1. hexagonal GaN, nitrogen monovacancy paired with a phosphorus dopant on a nitrogen site, net spin 1 μB at charge +2 and 0 μB at charge +1: HISS (remark: one charge is never the lowest (negative U); such values missed their lab check) classical (Franck-Condon) emission energy for radiative electron capture at charge +2 2.27 eV, vertical photoionisation energy for electron release from charge state +1 4.05 eV, Franck-Condon photoionization energy for hole release from charge +2 1.79 eV
2. capacitor stack at 0 V (film: wurtzite Al0.86B0.14N (0001), both electrodes: Ti (0001)), 8 cation planes thick, ordered alloy with zigzag chains of the rarer cation, hcp Ti strained to fit the film, single domain, planes counted from the interface that the polarization points away from: r2SCAN+rVV10 (remark: not checked against measurements; an electrode reconstructed; an interface reacted) N(E_F) in cation plane 1 0.017 per eV per cation, N(E_F) in cation plane 2 0.0013 per eV per cation, N(E_F) in cation plane 3 0.00012 per eV per cation, N(E_F) in cation plane 4 2.5e-05 per eV per cation, N(E_F) in cation plane 5 7e-05 per eV per cation, N(E_F) in cation plane 6 0.00070 per eV per cation
3. gas-phase oxygen atom transfer reaction Ru(CH2CHCHCH2)(CO)2 + N2O → RuO(CH2CHCHCH2)(CO)2 + N2: ωB97X-D3(BJ) length of the newly formed Ru–O bond in the first product 1.71 Å, Mayer bond order between the newly bonded Ru and O atoms in the first product 1.68, partial atomic charge (Hirshfeld) on Ru in product 1 0.45 e
4. ZrHfO4 (space group Pc), titanium dopant on a hafnium site, net spin 0 μB at charge 0 and 1 μB at charge -1: HSE (remark: such values missed their lab check) lattice relaxation energy in charge state 0, starting from the relaxed structure of charge state -1 1.07 eV, S_HR in charge state 0, from the geometry of charge state -1 21, effective harmonic phonon energy of the q = 0 potential energy curve in the 0/-1 configuration coordinate diagram 45 meV, lattice relaxation energy in charge state -1, starting from the relaxed structure of charge state 0 1.12 eV, S_HR in charge state -1, from the geometry of charge state 0 23, effective harmonic phonon energy of the q = -1 potential energy curve in the 0/-1 configuration coordinate diagram 42 meV
5. La-doped, O-deficient tetragonal ZrO2 (P42/nmc) with La on 6.25% of cation sites and compensating vacancies on 1.56% of O sites, clamped to the polar phase's (001) plane at -3% biaxial strain, in its own lowest orientation, one quasi-random Zr30La2O63 cell: HSE06 on r2SCAN+rVV10 geometries (remark: not checked against measurements) calculated band-gap energy (counting any defect levels) 5.59 eV
6. hydroxyl-terminated wurtzite ZnO(0001) with bridging OH at a surface density of 5.6 nm⁻², surface Zn atom (bonded to 3 O, and to I of the adsorbate; 1.4 Å below the adsorbate-free surface's top heavy atom) beside the adsorbed product of the step O-H* + SnI4 → O-SnI3* + HI, coverage 0.92 per nm²: PBEsol ΔSCF on r2SCAN+rVV10 geometries (remark: its lab check passed, but had no case like this; the slab has an unscreened polarization field; the slab's own field lowers the top's lines by roughly 0.2 eV against the substrate's; its calibration, in a metal, may not carry over; the product may have lower forms) E_B(Zn 2p3/2) (adsorbate-free surface E_vac = 0, calibrated to one experimental line) 1024.31 eV
7. layered hexagonal AlN doped with 33.3 cat% Y, held flat, clamped to the wurtzite phase's (0001) plane at -2% biaxial strain, one quasi-random Al32Y16N48 cell: DFT-LDA (remark: the same calculation in HSE06 missed its lab check) calculated band-gap energy (counting any defect levels) 1.90 eV
8. interstitial H near the interface of SiO2 on Si(001) (model 2), 1.3 Å into the Si from interface 1, bonded to 2 Si at charge +1, bonded to 1 Si at charge -1: TASK (remark: one site in one model; the same calculation in HSE06 missed its lab check) energy of the +1/0 charge transition level above the valence-band maximum of silicon 0.36 eV, energy of the 0/-1 charge transition level above the valence-band maximum of silicon 0.65 eV
9. gas-phase reaction Si(CH3)3(NHSi(CH3)3) + Si(NH2)(OSiH3)3 → Si(CH3)3(NH2) + Si(CH3)3(NHSi(OSiH3)3), second reactant: a molecular model of an amino group on oxide; surface modeled: silicon oxynitride: ωB97M-V//ωB97X-D3(BJ) (remark: not checked against measurements) heat of reaction ΔH at 298 K -6.0 kJ mol⁻¹, Gibbs free energy of the products relative to the reactants at 100 °C and 1 bar -2.6 kJ mol⁻¹, Gibbs free energy of the products relative to the reactants at 200 °C and 1 bar -1.5 kJ mol⁻¹, Gibbs free energy of the products relative to the reactants at 300 °C and 1 bar -0.4 kJ mol⁻¹, Gibbs free energy of the products relative to the reactants at 400 °C and 1 bar 0.7 kJ mol⁻¹
10. interstitial Cu near the interface of SiO2 on Si3N4, 0.5 Å into the amorphous SiO2 from interface 2, bonded to 2 N + 2 O at charge +2, bonded to 1 N + 1 O + 2 Si at charge -1: HISS (remark: one site in one model; one charge is only metastable; its depth differs with its charge; the same calculation in HSE06 missed its lab check) trap energy E_T − E_V for the +2/+1 transition, with respect to the a-Si3N4 valence band -0.09 eV
11. homogeneous gas-phase protolytic reaction between SiBr3F and HF producing SiBr2F2 and HBr: ωB97X-D3(BJ) length of the newly formed Si–F bond in the first product 1.58 Å, Mayer bond order between the newly bonded Si and F atoms in the first product 1.19, partial atomic charge (Hirshfeld) on Si in product 1 0.45 e, new H–Br bond length in the second product 1.42 Å, Mayer's bond order for the new hydrogen-bromine bond in the second-listed product 0.99
12. amorphous SiO2 surface with 4.1 fluorine atoms per square nanometer, etch step (*O)3SiF + FNO(g) → (*O)2SiF2 + *ONO (FNO breaking the Si-O back bond), at the Si that starts bonded to F at 1.56, O at 1.61, O at 1.62 and O at 1.64 Å, whose 1.64 Å bond breaks, 1.45 nm² cell: HSE06-D3(BJ)//r2SCAN+rVV10 with a ωB97M-V cluster correction (remark: not checked against measurements; one patch of a glass that a learned potential made; one site of one small amorphous model; the surface is metastable, as it has a lower form) E_ads of the reactant (negative if bound) -0.26 eV, reaction energy ΔE_r (product relative to isolated reactants) -1.24 eV
13. zinc-blende InP (space group F-43m), O on P's site next to a vacancy of In, charge -1, spin 1/2, about Cs symmetry, nucleus: In with 4 P at 2.53 to 2.60 Å, 6.36 Å from the atom with the most spin, mean of 2 alike: PBEsol on HSE06 geometries spin density integrated over the atom's Voronoi cell 0.010 electrons
14. O interstitial near the amorphous HfO2/monolayer MoS2 interface, 0.2 Å into the monolayer MoS2 from interface 2, bonded to 1 Hf + 1 S at charge 0, bonded to 1 H + 2 Hf at charge -2: HSE06+D3(BJ) (remark: one site in one model; a metastable level; this method missed its lab check) trap energy above the valence band of 1L MoS2, 0/-1 transition 2.11 eV, (0/-1) charge transition level relative to the monolayer MoS2 CBM, measured downward 0.01 eV, trap energy E_T − E_V for the 0/-1 transition, with respect to the a-HfO2 valence band 3.02 eV, (0/-1) charge transition level below the CBM of amorphous HfO2 2.53 eV
15. amorphous ternary oxide containing gallium and zinc in a mole ratio of 5 to 1, O atom (of those within 4 Å) whose 1s level changes most at an O vacancy (charge +2): LAK with a full core hole on r2SCAN geometries (remark: such values missed their lab check; a learned potential made the glass; some sites include a lasting rearrangement of the glass) ⟨E_onset⟩ of O K-edge XAS over the 5 sites bound to 3 Ga and 1 Zn (σ = 0.25 Mb, 1 eV smearing, energy scale set by the measured ZnO peak) 532.57 eV, center of gravity of the O K-edge absorption from 528 to 548 eV (mean of 35 sites, 1 eV broadening, energy scale calibrated to the measured ZnO peak) 538.61 eV, O K-edge absorption centroid (528–548 eV, 1 eV broadening, calibrated to the measured ZnO peak, minimum over 35 sites) 538.19 eV, highest of 35 site-resolved oxygen K-edge absorption centroids (taken from 528 to 548 eV, spectra broadened by 1 eV and calibrated to the experimental ZnO peak) 539.18 eV, 1σ spread of the O K-edge absorption centroid over 35 sites 0.26 eV, centroid of the O K-edge X-ray absorption spectrum from 528 to 548 eV, broadened by 1 eV, aligned to the experimental peak of ZnO and averaged over the 6 O sites coordinated by 2 Ga and 1 Zn 538.57 eV
16. bare monoclinic WO3(001), etch step NF3(g) → F (on 1 W) + NF2 (on 1 O) (NF3 breaking its N-F bond), 1.08 nm² cell: r2SCAN+rVV10 fluorine-nitrogen distance in the transition-state geometry, for the bond that breaks 2.05 Å, lower bound on the barrier's imaginary frequency along the reaction coordinate at the transition state 222 1/cm